DFT results

| Compound | System | Theory | Remark | Result |
|---|---|---|---|---|
| 4H-SiC(0001) with a monolayer of H (one on each outermost Si atom) | etch step (*C)3Si• + FNO(g) → (*C)3SiF + NO(g) (the dangling bond taking F from FNO), 0.98 nm² cell | HSE06-D3(BJ)//r²SCAN+rVV10 | this method missed its lab check on barriers; no saddle was found; on the hexagonally stacked one of this polytype's two terraces; semilocal DFT tends to lower or remove radicals' barriers | overall reaction barrier, taken as the greatest climb from any state to a later one on the energy profile including desorption 0.11 eV |
| outward diffusion of S on Si-terminated TiSi₂ (C49) (021) | axes a < c < b, 1.2 S atoms/nm², from its most stable site 2.37 to 4.73 Å deep to that up to 2.37 Å deep | r²SCAN+rVV10 on rescaled rev-vdW-DF2 geometries | not checked against measurements; the real surface would probably be partly covered by its own adatoms; metastable, as a structure with a displaced host atom lies over 1 eV lower | overall activation energy (no ZPE) 1.10 eV |
| outward H diffusion at TiSi(210) (Si/Ti termination) | axes b < c < a, the most weakly bound atom of an adsorbed layer of 10.3 H atoms/nm² (10 per cell), with the others left on the surface, from its most stable site 2.15 to 4.3 Å deep to that up to 2.15 Å deep | RPBE on rescaled rev-vdW-DF2 geometries | not checked against measurements; the saddle leads to a state with another adatom moved | overall activation energy (no ZPE) 0.69 eV |
| F out-diffusion at the Al-terminated θ-CuAl₂(001) surface | the most weakly bound atom of an adsorbed layer of 9.6 F atoms/nm² (7 per cell), with the others left on the surface, from its most stable site up to 2.15 Å deep to that on the surface | RPBE on rescaled rev-vdW-DF2 geometries | not checked against measurements; the layer reconstructs the surface, and other reconstructions may be lower; a whole plane shifted sideways, so it may depend on the slab's size; metastable, as a structure with a displaced host atom lies lower; the saddle leads to a state with a displaced host atom | overall activation energy (no ZPE) 0.36 eV |
| Br-covered NiAl(110) (1.1 Br/nm² on the terrace) | etch step *Ni + *Br → NiBr(g) (the Ni is an adatom, and takes Br from the terrace), 0.92 nm² cell | rev-vdW-DF2//r²SCAN+rVV10 | not checked against measurements; another form of the site takes a further ligand with no barrier; its electronic state is in doubt; the open-shell product is less sure | effective barrier including desorption, defined as the largest rise from any state to a later state 3.62 eV |
| (100) HfF₄ | ligand transfer F* + BBr3 → Br* + BFBr2, which hands Br to a top Hf atom (originally bonded to 6 F), 1.52 nm² cell | RPBE//r²SCAN+rVV10 | r2SCAN+rVV10 missed its lab check on barriers; a lower path may exist; a more strongly bound state lies off this path | effective barrier including desorption, defined as the largest rise from any state to a later state 0.81 eV |
| amorphous HfO2 with 6.7 F per nm² | ligand transfer F* + Hhfac → hfac* + HF, which hands hfac to a top Hf atom (originally bonded to 5 F and 1 O), 1.19 nm² cell | RPBE//r²SCAN+rVV10 | r2SCAN+rVV10 missed its lab check on barriers; a higher saddle may lie on the way; a lower path may exist; a more strongly bound state lies off this path; one patch of a glass that a learned potential made; the barrier may be largely the molecule's release from another site; the surface is metastable, as it has a lower form | effective barrier including desorption, defined as the largest rise from any state to a later state 0.83 eV |
| α-cristobalite SiO₂(101) slab with 4.9 single Si–OH groups per square nanometer of surface | reaction O-H* + Pd(acac)2 → O-Pd(acac)* + Hacac (first ligand exchange), 1.63 nm² cell | rev-vdW-DF2//r²SCAN+rVV10 | r2SCAN+rVV10 missed its lab check on barriers; the path ends above the lowest product, and the step's own rise may be far lower | overall barrier for reaction and desorption, taken as the largest uphill energy difference from any earlier to any later state 2.48 eV |
| outward hopping of atomic F at the Nb(110) facet | 1.6 F atoms/nm², from its most stable site up to 2.15 Å deep to that on the surface | rev-vdW-DF2 | not checked against measurements | overall activation energy (no ZPE) 0.21 eV; ZPE(TS) − ZPE(IS) 0 eV; pre-exp. factor (300 °C) 2.9e+12 s⁻¹ |
| CaF2(111) | ligand transfer F* + BCl3 → Cl* + BFCl2, which hands Cl to a top Ca atom (originally bonded to 7 F), 1.52 nm² cell | HSE06-D3(BJ)//r²SCAN+rVV10 | r2SCAN+rVV10 missed its lab check on barriers; a lower path may exist; a more strongly bound state lies off this path; the saddle may be that of another motion | effective barrier including desorption, defined as the largest rise from any state to a later state 0.59 eV |
| θ-TaN(0001), with a full layer of NH in the places of the next N | reaction N-Ta(NtBu)(NEt2)2* + H → N-Ta(NtBu)(NEt2)(NEtCHMe)* + H2 (hydrogen abstraction by a radical; following N-H* + Ta(NtBu)(NEt2)3 → N-Ta(NtBu)(NEt2)2* + HNEt2; the grafted Ta is bonded to one N of the surface), 0.89 nm² cell | RPBE//r²SCAN+rVV10 | not checked against measurements; its electronic state is in doubt; no saddle was found; the path ends above the lowest product, and the step's own rise may be far lower | energetic span of the reaction path, desorption included (largest rise from any state to a later one) 0.00 eV |
| hydroxylated rutile SnO₂(110) with 4.7 terminal OH and 4.7 bridging OH per nm² | reaction O-H* + Sn(OtBu)4 → O-Sn(OtBu)3* + tBuOH (first ligand exchange), 1.29 nm² cell | HSE06-D3(BJ)//r²SCAN+rVV10 | r2SCAN+rVV10 missed its lab check on barriers; no saddle was found; sensitive to the slab's thickness; the path ends above the lowest product, and the step's own rise may be far lower | energetic span of the reaction path, desorption included (largest rise from any state to a later one) 0.63 eV |
| hydroxylated α-Al₂O₃(0001) surface (15.3 bridging OH nm⁻²) | reaction O-H* + TaCl5 → O-TaCl4* + HCl (first ligand exchange), 1.37 nm² cell | HSE06-D3(BJ)//r²SCAN+rVV10 | r2SCAN+rVV10 missed its lab check on barriers; a lower path may exist; the path ends above the lowest product, and the step's own rise may be far lower | energetic span of the reaction path, desorption included (largest rise from any state to a later one) 0.90 eV |
| (011̄2) surface of α-AlF₃ at its hexacoordinate site | ligand transfer F* + Sn(acac)2 → acac* + SnF(acac), which hands acac to a top Al atom (originally bonded to 6 F), 1.92 nm² cell | rev-vdW-DF2//r²SCAN+rVV10 | r2SCAN+rVV10 missed its lab check on barriers; a lower path may exist; the product has a lower form; the saddle may be that of another motion | effective barrier including desorption, defined as the largest rise from any state to a later state 2.42 eV |
| (100) crystal plane of beta-phase ZrF₄, as a surface | ligand transfer F* + Al(C2H5)3 → C2H5* + AlF(C2H5)2, which hands C2H5 to a top Zr atom (originally bonded to 6 F), 1.54 nm² cell | RPBE//r²SCAN+rVV10 | r2SCAN+rVV10 missed its lab check on barriers; a higher saddle may lie on the way; a lower path may exist; the product has a lower form | effective barrier including desorption, defined as the largest rise from any state to a later state 1.05 eV |
| nitrogen in-diffusion at Ru(101̄1) | the most weakly bound atom of an adsorbed layer of 10.6 N atoms/nm² (7 per cell), with the others left on the surface, from its most stable site up to 2.15 Å deep to that 2.15 to 4.3 Å deep | BEEF-vdW on rescaled rev-vdW-DF2 geometries | not checked against measurements | overall activation energy (no ZPE) 1.35 eV |